{"compound": "amorphous SiO2 with 4.1 OH per nm²", "system": "band of the O-H stretch of OH bonded to Si (2 modes per cell) at the reacting site before the step O-H* + Si(nPr)(OMe)3 → O-Si(OMe)3* + C3H8, 1.5 nm² cell", "method": "rev-vdW-DF2", "remark": "such values missed their lab check in r2SCAN+rVV10; one small patch, and a learned potential made the glass", "intensity-weighted band centre (harmonic) [cm^-1]": 3716}